Calculated properties

With rev-vdW-DF2//r2SCAN+rVV10, we obtain for the reaction C6H13S* + H* → HexSH at a full inhibitor layer of hexanethiol (bound by HexSH + OH* → C6H13S* + H2O; 4.5 per nm²) on amorphous Al2O3 with 7.2 OH per nm² (1.11 nm² cell) (remark: r2SCAN+rVV10 missed its lab check on layers' densities and losses; one patch of a glass that a learned potential made; the slab has a lower form) an activation energy Ea of 1.06 eV, a reaction energy with products adsorbed of 0.33 eV, a reaction energy after desorption of the gaseous product of 1.82 eV and an E_des of the gaseous product of 1.49 eV.
Calculations on the reaction C (second layer) + Ge (top layer) → C (top layer) + Ge (second layer) (direct exchange between the top two layers; the two bonded atoms swap places directly, with no adatom or vacancy to help) on clean Si(001)-2×1, with its top layer of Ge (2.36 nm² cell) with rev-vdW-DF2//r2SCAN+rVV10 (remark: not checked against measurements) yield a barrier height of 2.17 eV and an energy barrier of the reverse step of 1.86 eV.
Calculations on the etch step (*Si)GeCl3 + HCl(g) → *SiH + GeCl4(g) (HCl breaking the last Ge-Si back bond; once the site has reacted with 2 Cl2) on Si0.5Ge0.5(100)-(2×1), with one Cl on each dimer atom (initial bond lengths at one Ge site: Ge–Cl 2.17, 2.17, 2.17 Å, Ge–Si 2.52 Å, cell area 1.22 nm²) with HSE06-D3(BJ)//r2SCAN+rVV10 (remark: r2SCAN+rVV10 missed its lab check on barriers; a barrierless path may exist; a higher saddle may lie on the way; includes the strain of a crowded layer; one random arrangement of the alloy; the saddle covers only a later part of the step) yield a barrier height measured from the adsorbed state of 0.76 eV, a transition-state energy relative to the separated reactants of 0.54 eV and an effective activation energy Ea,eff (largest uphill climb from any state to a later one, desorption included) of 0.76 eV.
With HSE06-D3(BJ)//r2SCAN+rVV10, we obtain for the reaction N-H* + MoO2(acac)2 → N-MoO(OH)(acac)2* (MoO2(acac)2 = bis(acetylacetonato)dioxomolybdenum) on amorphous Si3N4 surface with 4.3 NH2 nm⁻² and 4.3 NH nm⁻² (surface cell area 2.33 nm²) (remark: r2SCAN+rVV10 missed its lab check on barriers; its edge-sharing tetrahedra may be unusually reactive; one patch of a glass that a learned potential made; the slab has a lower form) a barrier height measured from the adsorbed state of 1.13 eV and a transition-state energy relative to the separated reactants of -0.23 eV.
With optB88-vdW//r2SCAN+rVV10, we obtain for the reaction C4H7O2* + H* → C3H8 + CO2* at a full inhibitor layer of butanoic acid (bound by nPrCOOH + OH* → C4H7O2* + H2O; 3.4 per nm²) on amorphous SiO2 surface with an OH density of 4.1 nm⁻² (surface cell area 1.45 nm²) (remark: r2SCAN+rVV10 missed its lab check on layers' densities and losses; a higher saddle may lie on the way; one patch of a glass that a learned potential made; the slab has a lower form) an activation energy Ea of 3.34 eV.
Calculations on the reaction PH2C(CH3)3(g) → PHC(CH3)3* + H* (dissociative adsorption) at two bonded surface atoms (bare Ge and bare Ge) on otherwise hydrogen-covered germanium (110) surface (1.36 nm² supercell) with RPBE//r2SCAN+rVV10 (remark: r2SCAN+rVV10 missed its lab check on barriers) yield a ΔE‡ (from the adsorbed state) of 0.94 eV, a transition-state energy relative to the separated reactants of 0.69 eV and an energy barrier of the reverse step of 0.93 eV.
Calculations on the reaction B(C2H5)2* → BC2H5* + H* + C2H4(g) (β-hydride elimination; the group's β H atom goes to a surface Si atom that is two bonds from its site) at the two atoms of one dimer (Si-B(C2H5)2 and Si-H) on otherwise adsorbate-free Si(001)-(2×1) (2.36 nm² supercell) with rev-vdW-DF2//r2SCAN+rVV10 (remark: not checked against measurements; the path was followed in a higher electronic state; the saddle covers only part of the step) yield a barrier height of 1.50 eV, a backward barrier from the adsorbed products of 0.59 eV and a maximum uphill energy along the full pathway through desorption, from any state to any later one of 2.25 eV.
With rev-vdW-DF2 on r2SCAN+rVV10 geometries, we obtain for the reaction Si-N + HBr → Si-Br + H-N of one molecule with one Si-N bond in amorphous SiCN:H dielectric whose H atomic fraction is 39% (represented by Si36N22C28H54) (for one 1.76 Å Si–N bond chosen for a low-energy transition state, attacked Si bonded to 1 H, 1 N and 2 C, leaving N bonded to 3 Si at 112° and 128° to that bond) (remark: barely checked against measurements; the glass is a bond-switching model; probably about 0.2 eV too low, to judge by coupled cluster on molecules; the molecule is no longer intact at the start; a higher saddle may lie on the way) an activation barrier ΔE‡ referenced to the molecule's most stable precursor state at the bond of 0.70 eV.
With r2SCAN+rVV10, we obtain for the reaction OH* + BuSH → SBu* + H2O (BuSH = butanethiol) on GaN(0001), with OH on three in four of the top Ga atoms and H2O on the rest (1.05 nm² cell) (remark: this method missed its lab check on barriers; a lower path may exist; other bonds change too; the polar slab has an unscreened field; the slab has a lower form) a barrier height measured from the adsorbed state of 1.09 eV and a transition-state energy relative to the separated reactants of 0.44 eV.
Calculations on the reaction Cl* + H* → HCl(g) (recombinative desorption) at the two atoms of one dimer (C-Cl and C-H) on otherwise H-covered diamond(001)-2×1 (1.01 nm² supercell) with r2SCAN+rVV10 (remark: this method missed its lab check on barriers; the products lie above the transition state; the saddle covers only part of the step) yield a barrier height of 2.67 eV and a maximum uphill energy along the full pathway through desorption, from any state to any later one of 3.23 eV.
With rev-vdW-DF2 on r2SCAN+rVV10 geometries, we obtain for the reaction Si-O + HF → Si-F + H-O of one molecule with one Si-O bond in organosilicate glass (SiCOH) with one methyl group to each Si (modelled as Si22C22O33H66) (at the bond with the lowest transition state found) (remark: barely checked against measurements; the glass is a bond-switching model; probably about 0.2 eV too low, to judge by coupled cluster on molecules; a higher saddle may lie on the way) an activation barrier ΔE‡ referenced to the molecule's most stable precursor state at the bond of 1.08 eV.
With optB88-vdW//r2SCAN+rVV10, we obtain for the reaction NMe3 → C3H8N* + H* (by C-H scission, on the surface's metal atoms; NMe3 = trimethylamine) on bare TiN(100) surface (surface cell area 1.16 nm²) (remark: r2SCAN+rVV10 missed its lab check on barriers) a barrier height measured from the adsorbed state of 1.90 eV and a transition-state energy relative to the separated reactants of 0.81 eV.
Calculations on the reaction O-H* + BCl3 → O-BCl2* + HCl on amorphous HfO2 with 6.7 OH per nm² (1.19 nm² cell) with HSE06-D3(BJ)//r2SCAN+rVV10 (remark: r2SCAN+rVV10 missed its lab check on barriers; includes a surface proton's move; one patch of a glass that a learned potential made; the products lie above the transition state; the saddle covers only an earlier part of the step) yield a barrier height measured from the adsorbed state of 0.37 eV.
Calculations on the reaction [C2F3O2]* + Hf(NMe2)4 → NMe2* + [C2F3O2]Hf(NMe2)3* (Hf(NMe2)4 = tetrakis(dimethylamido)hafnium) at a full inhibitor layer of CF3COOH (bound by CF3COOH → C2O2F3* + ½ H2; 6.3 per nm²), less one molecule per cell, on bare Ru(0001) (1.57 nm² cell) with optB88-vdW//r2SCAN+rVV10 (remark: not checked against measurements; from a constrained structure, not a true saddle; the adsorbed precursor is ionized, so this holds only at about one per cell) yield a barrier height measured from the adsorbed state of 1.87 eV.
With RPBE//r2SCAN+rVV10, we obtain for the reaction AlCl3(g) + H* → AlCl2* + HCl(g) (exchange with a surface group; the molecule's Cl atom bonds to the surface group's H atom, and the rest of the molecule stays on the surface) at a surface Al atom on H-precovered AlN(0001) (H on 3 of every 4 surface atoms, 1.00 nm² slab cell) (remark: not checked against measurements; a higher saddle may lie on the way; a lower path may exist; the barrier may be largely the molecule's release from another site) a ΔE‡ (from the adsorbed state) of 2.39 eV, a transition-state energy relative to the separated reactants of 0.75 eV and a backward barrier from the adsorbed products of 0.59 eV.
Calculations on the ligand transfer O* + SF4 → O-SF3* + F*, which hands F to a top Zn atom (originally bonded to 3 O) on pristine wurtzite ZnO(10-10) (1.34 nm² supercell) with rev-vdW-DF2//r2SCAN+rVV10 (remark: not checked against measurements) yield a barrier height measured from the adsorbed state of 0.08 eV, a transition-state energy relative to the separated reactants of -1.19 eV, an Eb,rev of 0.01 eV and an effective barrier, defined as the largest rise from any state to a later state of 0.08 eV.
Calculations on the etch step *AgF + *F → AgF2(g) (the Ag is an adatom, and takes F from the terrace) on Ag(111) with 3.5 F/nm² on the terrace (1.15 nm² supercell) with RPBE//r2SCAN+rVV10 (remark: not checked against measurements; a lower path may exist) yield an activation energy barrier of 0.07 eV and a backward barrier from the adsorbed product state of 0.28 eV.
Calculations on the reaction O-H* + SiMe2(NMe2)2 → O-SiMe2(NMe2)* + HNMe2 (SiMe2(NMe2)2 = bis(dimethylamino)dimethylsilane) on disordered RuO2 layer on Ru(0001), with 3.8 OH per nm² (a model of ruthenium's native oxide) (1.57 nm² cell) with r2SCAN+rVV10 (remark: this method missed its lab check on barriers; a higher saddle may lie on the way; includes a change of the surface's moments; includes a rearrangement of the surface; its electronic state is in doubt; one patch of a glass that a learned potential made) yield a barrier height measured from the adsorbed state of 0.53 eV.
With HSE06-D3(BJ)//r2SCAN+rVV10, we obtain for the reaction N-H* + MoF6 → N-MoF5* + HF on amorphous Si2N2O with surface coverages of 1.7 nm⁻² for NH2, 3.4 nm⁻² for OH and 3.4 nm⁻² for NH (surface cell area 1.18 nm²) (remark: r2SCAN+rVV10 missed its lab check on barriers; includes a surface proton's move; its edge-sharing tetrahedra may be unusually reactive; one patch of a glass that a learned potential made; the slab has a lower form) a barrier height measured from the adsorbed state of 1.13 eV.
Calculations on the reaction Hf(NMe2)4 → Hf(NMe2)3* + NMe2* (dissociative adsorption) on bare monoclinic ZrO2(-111) (1.33 nm² supercell) with r2SCAN+rVV10 (remark: this method missed its lab check on barriers; a higher saddle may lie on the way) yield a ΔE‡ (from the adsorbed state) of 0.84 eV, a transition-state energy relative to the separated reactants of -2.89 eV and an energy barrier of the reverse step of 0.34 eV.
Calculations on the reaction [CH3S]* + MoCl5 → Cl* + [CH3S]MoCl4* at a full inhibitor layer of methanethiol (bound by MeSH → CH3S* + ½ H2; 8.1 per nm²) on clean W(110) (surface cell area 1.48 nm²) with optB88-vdW//r2SCAN+rVV10 (remark: not checked against measurements; a lower path may exist; from a constrained structure, not a true saddle; the adsorbed precursor is ionized, so this holds only at about one per cell) yield a barrier height measured from the adsorbed state of 3.04 eV.
Calculations on the reaction CoCp(CO)2 → Co(C5H5)(CO)* + CO* (dissociative adsorption) on clean Mo(110) (1.12 nm² supercell) with RPBE//r2SCAN+rVV10 (remark: r2SCAN+rVV10 missed its lab check on barriers) yield a ΔE‡ (from the adsorbed state) of 0.13 eV, a transition-state energy relative to the separated reactants of -1.93 eV and an energy barrier of the reverse step of 0.32 eV.
Calculations on the ligand transfer O* + COCl2 → O-COCl* + Cl*, which hands Cl to a top Ga atom (originally bonded to 3 O) on pristine β-Ga2O3(010) (1.37 nm² supercell) with RPBE//r2SCAN+rVV10 (remark: not checked against measurements; the surface is metastable, as it has a lower form) yield a barrier height measured from the adsorbed state of 0.36 eV, a transition-state energy relative to the separated reactants of 0.47 eV, an Eb,rev of 2.23 eV and an effective barrier, defined as the largest rise from any state to a later state of 0.47 eV.
Calculations on the reaction Al (second layer) + Si (top layer) → Al (top layer) + Si (second layer) (direct exchange between the top two layers; the two bonded atoms swap places directly, with no adatom or vacancy to help) on clean Si(001)-(2×1) under −3.0% biaxial strain (2.22 nm² supercell) with HSE06-D3(BJ)//r2SCAN+rVV10 (remark: not checked against measurements; its electronic state is in doubt; the reference surface relaxed to a lower form) yield a barrier height of 1.22 eV and an activation energy of the reverse reaction starting from an intermediate of 1.64 eV.
With r2SCAN+rVV10, we obtain for the reaction O-H* + HfCl4 → O-HfCl3* + HCl on Cu2O(100) with 5.6 bridging OH per nm² (a model of copper's native oxide) (1.43 nm² cell) (remark: this method missed its lab check on barriers) a barrier height measured from the adsorbed state of 0.89 eV and a transition-state energy relative to the separated reactants of -0.92 eV.
Calculations on the reaction H2(g) + Cl* → H* + HCl(g) (exchange with a surface group; the two bonds swap partners) at a surface Si atom on Cl-covered Si(001)-2×1, with one C atom just under the site (2.36 nm² supercell) with r2SCAN+rVV10 (remark: not checked against measurements) yield a ΔE‡ (from the adsorbed state) of 1.92 eV, a transition-state energy relative to the separated reactants of 1.89 eV and a backward barrier from the adsorbed products of 1.30 eV.
Calculations on the reaction O-TiCl3* + H2O → O-TiCl2(OH)* + HCl (co-reactant's ligand exchange; following O-H* + TiCl4 → O-TiCl3* + HCl; the grafted Ti is bonded to one O and one OH of the surface) on anatase TiO2(001) ALD starting surface with 4.7 terminal hydroxyls (OH) per nm² (1.28 nm² supercell) with HSE06-D3(BJ)//r2SCAN+rVV10 (remark: r2SCAN+rVV10 missed its lab check on barriers; a higher saddle may lie on the way; the barrier may be largely the molecule's release from another site) yield a ΔE‡ (from the adsorbed state) of 0.91 eV and a transition-state energy relative to the separated reactants of -0.02 eV.
Calculations on the reaction Si-N + NH3 → Si-NH2 + H-N of one molecule with one Si-N bond in amorphous SiOCN with 11 at.% H (Si40O40N18C10H14 model) (for one 1.8 Å Si–N bond chosen for a low-energy transition state, attacked Si bonded to 1 O, 2 N and 1 C, leaving N bonded to 3 Si at 111° and 131° to that bond) with PBE0-D3(BJ) on r2SCAN+rVV10 geometries (remark: barely checked against measurements; the glass is a bond-switching model; other bonds change too; probably about 0.2 eV too low, to judge by coupled cluster on molecules; includes the molecule's move from another atom, where it may react more easily) yield an activation barrier ΔE‡ referenced to the molecule's most stable precursor state at the bond of 0.73 eV.
Calculations on the reaction AsH3(g) → AsH2* + H* (dissociative adsorption) at the two atoms of one dimer (bare Ge and bare Ge) on clean 2×1 surface of pseudomorphic Si0.75Ge0.25(001) with the Si in-plane lattice parameter (in-plane strain −1.0%) (2.36 nm² supercell) with RPBE//r2SCAN+rVV10 (remark: r2SCAN+rVV10 missed its lab check on barriers; one random arrangement of the alloy; the adsorbed state is at another site) yield a ΔE‡ (from the adsorbed state) of 0.86 eV.